DFT results

[PBEsol] ferrous iodide, 2D form: density of states within about 0.2 eV of the Fermi energy = 1.132 states/eV per atom, spin polarisation near the Fermi level = -97.49 %, maximum site-projected spin moment = 3.358 μB
[optB88-vdW] Cr3Si (space group Pm-3n): density of states within about 0.2 eV of the Fermi energy = 0.715 states/eV per atom
[PBEsol] trigonal EuCdZnP₂ (space group P3m1, trigonal), -1.5% equibiaxial strain in (112̄0) (remark: doubtful): density of states within about 0.2 eV of the Fermi energy = 0.326 states/eV per atom, spin polarisation near the Fermi level = 84.31 %
[r²SCAN] hexagonal LaPd₅ (space group P6/mmm, hexagonal), (0001) biaxial strain, ε_∥ = +3%, ε_⊥ = 0: density of states within about 0.2 eV of the Fermi energy = 0.849 states/eV per atom, E(ε) − E(0) = 29.39 meV/atom, mean in-plane normal stress in the tension-positive convention = 7.747 GPa
[revPBE+D3(BJ)] cubic gold diantimonide (space group Fm3̄m, cubic) (remark: doubtful): density of states within about 0.2 eV of the Fermi energy = 0.329 states/eV per atom, Fermi velocity averaged over the Fermi surface = 11.08 10⁵ m/s
[LDA] eta-AuSn₄ (space group Ccce, orthorhombic), +0.75% equibiaxial strain in (010): density of states within about 0.2 eV of the Fermi energy = 0.465 states/eV per atom
[LDA] rhombohedral Nb₃Mo₃Al₂ (space group R32, rhombohedral): density of states within about 0.2 eV of the Fermi energy = 0.941 states/eV per atom
[PBEsol] orthorhombic ordered Hf₀.₅Ti₀.₅Se₂ (space group Cmmm, orthorhombic), uniaxial [100] strain of +3%: density of states within about 0.2 eV of the Fermi energy = 0.142 states/eV per atom, E(ε) − E(0) = 8.880 meV/atom, σ (uniaxial, tension positive) = 4.037 GPa